Simulation summary

When Mg4O8SnTi (P-1, #2) is calculated with rigid-ion Morse (force field), the bulk modulus is 142 GPa.

When CdPb3Se4 (I4/mmm, #139) (I4mm-ordered) is calculated with r²SCAN, the density of states within about 0.4 eV of the Fermi level is 0.049 states/eV per atom and the energy relative to the P4/mmm order is 3.817 meV/atom.

When Au2Cu3O6Y (C2/m, #12) is calculated with r2SCAN-L (remark: doubtful: it includes the strain energy of another functional's geometry), the energy of formation is -1.00 eV/atom.

We ran SCAN on AgMg4Pd2Pt (R-3m, #166) and found that its density of states within about 0.2 eV of the Fermi level is 0.349 states/eV per atom.